Calculations on Sr₂PtP₂ (C2/m) with DFT (r2SCAN) yield a bulk modulus of 69 GPa. Calculations on LaRuGeF (P4/nmm) with DFT (r2SCAN) yield a bulk modulus of 106 GPa. With DFT (r2SCAN), we obtain for AgAuIn4 (P4/mmm) a bulk modulus of 61 GPa. With DFT (r2SCAN), we obtain for TiNb2Mo (Fm-3m) a bulk modulus of 173 GPa. With DFT (r2SCAN), we obtain for KSr(CO₃)F (potassium strontium fluorocarbonate) (P-6m2) a bulk modulus of 50 GPa. Calculations on ordered LaPt₂In₀.₅Al₁.₅ (P-4m2) with DFT (r2SCAN) yield a bulk modulus of 120 GPa. With r2SCAN+rVV10, we obtain for CCl₂F₂ (Freon 12) (Fdd2) a bulk modulus of 9 GPa. Calculations on CuAu₂Zn (P4/mmm) with DFT (r2SCAN) yield a bulk modulus of 147 GPa. Calculations on LaRh₂B₂N (I4/mmm) with DFT (r2SCAN) yield a bulk modulus of 210 GPa. With DFT (r2SCAN), we obtain for Cu₂ScSe₃ (C2/m) a bulk modulus of 47 GPa. With DFT (r2SCAN), we obtain for Ca₆SnO₈ (Fm-3m) a bulk modulus of 108 GPa. Calculations on Sr2HfRuO6 (Fm-3m) with DFT (r2SCAN) yield a bulk modulus of 183 GPa. With DFT (r2SCAN), we obtain for Ca2Zn4Ga3Sn (P-4m2) a bulk modulus of 62 GPa. Calculations on C₁₀H₂F₄ (P2₁/c) with r2SCAN+rVV10 yield a bulk modulus of 14 GPa. With DFT (r2SCAN), we obtain for Rb₃MnH₅ (I4/mcm) a bulk modulus of 15 GPa. Calculations on Ti₆MnRu₅ (Immm) with DFT (r2SCAN) yield a bulk modulus of 224 GPa. With DFT (r2SCAN), we obtain for Ta₈CN₇ (Fm-3m) a bulk modulus of 344 GPa. Calculations on ordered Sr₀.₅Ca₀.₅Mg₂Pt (Amm2) with DFT (r2SCAN) yield a bulk modulus of 47 GPa. With DFT (r2SCAN), we obtain for Zr3Ni2PtZn3 (P-62m) a bulk modulus of 148 GPa. With r2SCAN+rVV10, we obtain for CaLa₄As₅ (Immm) a bulk modulus of 65 GPa. Calculations on FeNi₂Ir (P4/mmm) with DFT (r2SCAN) yield a bulk modulus of 234 GPa. Calculations on C8H2I3NO4Pb (P31) with r2SCAN+rVV10 yield a bulk modulus of 25 GPa. Calculations on K₃PuO₄(OH)₂·2H₂O (P2₁/c) with DFT (r2SCAN) yield a bulk modulus of 35 GPa. With r2SCAN+U, we obtain for Mn₂(CO₃)₃ (manganic carbonate) (P-1) a bulk modulus of 35 GPa. Calculations on Nb₂MoIn (P4/mmm) with DFT (r2SCAN) yield a bulk modulus of 166 GPa. With DFT (r2SCAN), we obtain for Sr₄Zn₃In (Pmm2) a bulk modulus of 27 GPa. Calculations on SrLaAgTe₂S (Cmcm) with r2SCAN+rVV10 yield a bulk modulus of 47 GPa. With DFT (r2SCAN), we obtain for SrPt₂Sn₂ (P2₁/m) a bulk modulus of 96 GPa. With DFT (r2SCAN), we obtain for HfTiRh (P4/nmm) a bulk modulus of 164 GPa. Calculations on NdSe₂ (neodymium diselenide) (P2₁/c) with r2SCAN+rVV10 yield a bulk modulus of 74 GPa. With DFT (r2SCAN), we obtain for CaCu5 (P6/mmm) a bulk modulus of 104 GPa. With DFT (r2SCAN), we obtain for K₂FeC₄O₄ (Fddd) a bulk modulus of 23 GPa.